CoCp2 adsorbed on aminated monoclinic HfO2(001), with 3.8 bridging NH2 and 3.8 bridging OH per nm² (coverage 0.95 per nm², intact) was studied in r2SCAN+rVV10 (remark: the surface is metastable, as it has a lower form), where its E_def,surf equals 0.02 eV, its adsorbate preparation energy equals 0.01 eV, its interaction energy between the deformed adsorbate and the deformed surface equals -0.70 eV and its nonlocal vdW term of the adsorption energy equals -0.49 eV.
Within DFT (r2SCAN), Ru2Al3 [I4/mmm] (Os2Al3-type structure, in shear on (010) along [100], other stresses relaxed) (remark: not checked against measurements; in r2SCAN an instability sets in before the peak) is found to have an engineering shear strain γ_m corresponding to the stress maximum of 32.4 %.
Within HSE06 on r2SCAN geometries, an O atom (bonded to 3 Ga; 2.73 Å from the defect) at interstitial H (charge +1; as a hydroxyl; nearest metals Ga at 2.4 Å, Ga at 2.4 Å, Ga at 2.5 Å, Ga at 2.5 Å and Ga at 2.6 Å) in amorphous Ga2O3 (remark: such values missed their lab check; a learned potential made the glass) is found to have a nuclear quadrupole coupling constant C_Q of ¹⁷O of 5.50 MHz.
Al(CH3CH(CH2)CH3)2I on Al-terminated D0_23 ZrAl3(110) was studied in detailed balance with unit sticking on r2SCAN+rVV10//rev-vdW-DF2 (remark: the same calculation in rev-vdW-DF2 missed its lab check on binding energies; some starts fell apart, so it may be short-lived), where its log10 k_des(200 °C) in s⁻¹ equals 0.8, its log10 k_des(300 °C) in s⁻¹ equals 3.9 and its log10 k_des(400 °C) in s⁻¹ equals 6.1.
Ta(NtBu)(NEt2)3 adsorbed on bare rutile TiO2(110) (coverage 0.65 per nm², intact) was studied in HSE06-D3//r2SCAN+rVV10 (remark: not checked against measurements; depends on the slab's thickness; at best metastable, as a reacted form is lower in r2SCAN+rVV10), where its E_ad (negative values indicate attraction to the surface) equals -1.85 eV.
Within harmonic transition-state theory on r2SCAN+rVV10//rev-vdW-DF2, the reaction Co(iPr-dad)2* → Co(iPr-dad)* + iPr-dad* on Si-terminated CoSi2(111) precovered with 16.1 Si per nm² (1.49 nm² cell, iPr-dad: 1,4-diisopropyl-1,4-diazabutadiene) (remark: the same calculation in rev-vdW-DF2 missed its lab check on clean surfaces' barriers; the surface itself rearranges; only an estimate, as no saddle converged; may be too fast, as any rise to the separated fragments isn't counted) is found to have a lg(k_fwd/s⁻¹) at 200 °C of -5.1, a lg(k_fwd/s⁻¹) at 300 °C of -2.0, a lg(k_fwd/s⁻¹) at 400 °C of 0.1 and a log10 of the reactive sticking coefficient at 300 °C of -8.6.
N on O's site next to N on O's site in cubic Y2O3 [Ia-3] (charge +2, spin 1, about C2 symmetry, nucleus: Y with 4 O at 2.18 to 2.21 Å and 2 N at 2.36 Å, 2.36 Å from the atom with the most spin) was studied in hybrid DFT (HSE06), where its spin density integrated over the atom's Voronoi cell equals 0.067 electrons, its atomic s spin population ρ_s (PAW sphere) equals -0.003 electrons, its p-orbital spin population in the atom's PAW sphere equals 0.028 electrons, its integrated d spin density inside the atomic PAW sphere equals 0.058 electrons and its N_f↑ − N_f↓ in the atom's PAW sphere equals 0.012 electrons.
Within a mean-field microkinetic model on r2SCAN+rVV10//rev-vdW-DF2 (worse than guessing on published processes), thermal ALD of TiSi2 on Si-terminated C49-TiSi2(021) (axes a < c < b) from Ti(CH3CH(CH3)O)4, then SiH4, then H2 (doses: 10 Pa for 2 s then 100 Pa for 10 s then 100 Pa for 10 s, with 5 s purges) (remark: this model missed its lab check; growth from the precursor alone may be false; the model has no sink for the precursor's carbon, so any that stays limits growth; no growth of TiSi2, with solid SiC favoured; that may be false, as this functional puts deposition too far uphill) is found to have a net Si growth per cycle at 100 °C of 0.00 atoms/nm², a net Ti growth per cycle at 100 °C of 0.00 atoms/nm², a net Si growth per cycle at 200 °C of 0.0065 atoms/nm², a net Ti growth per cycle at 200 °C of 0.00 atoms/nm², a net Si growth per cycle at 300 °C of 0.016 atoms/nm² and a net Ti growth per cycle at 300 °C of 0.0081 atoms/nm².
CH3OH* dissociation to CH3* + OH* on Rh(211) with 1.7 acac/nm² preadsorbed (1.78 nm² cell, acac: acetylacetonate) was studied in r2SCAN+rVV10//rev-vdW-DF2 (remark: not checked against measurements; the slab's lower magnetic state isn't used), where its reaction energy for separately adsorbed reactants and products equals -0.79 eV.
The reaction OH(surface) + 1/2 F2(g) → F(surface) + 1/2 O2(g) + 1/2 H2(g) on (10-10) surface of GaN, capped with one OH per top-layer Ga and one H per top-layer N, in which 1.0 OH per nm² have been replaced by F (0.99 nm² cell) was studied in rev-vdW-DF2//r2SCAN+rVV10 (remark: not checked against measurements), where its mean ΔE_rxn from zero up to this coverage equals -0.51 eV.
Within HSE06 ΔSCF on r2SCAN+rVV10 geometries, an N atom (in NH; bonded to H, and to N of the surface; accepting an H bond from N) of reacted atomic N (turned into NH (with H from the slab, on N)) on β-Si3N4(0001) with 6.0 NH2 and 6.0 NH per nm² (coverage 0.67 per nm²) (remark: not checked against measurements; other products may be lower; less sure, as electrons probably drifted into a level that the hole pulls down; about the mean of a spin-split line) is found to have a ΔBE(N 1s) vs. gas-phase NH3 (reference N bonded to 3 H) of -2.78 eV.
gaseous 1,4-C6H4(NH2)2 (name: 1,4-diaminobenzene) was studied in G0W0@ωB97X-D3(BJ)//ωB97X-D3(BJ), where its negative of the energy of occupied level 1 relative to vacuum, counted from the highest, degenerate levels grouped equals 7.2 eV, its negative of the energy of occupied level 2 relative to vacuum, counted from the highest, degenerate levels grouped equals 9.0 eV, its negative of the energy of occupied level 3 relative to vacuum, counted from the highest, degenerate levels grouped equals 10.0 eV, its negative of the energy of occupied level 4 relative to vacuum, counted from the highest, degenerate levels grouped equals 11.9 eV, its negative of the energy of occupied level 5 relative to vacuum, counted from the highest, degenerate levels grouped equals 12.0 eV and its negative of the energy of occupied level 6 relative to vacuum, counted from the highest, degenerate levels grouped equals 13.1 eV.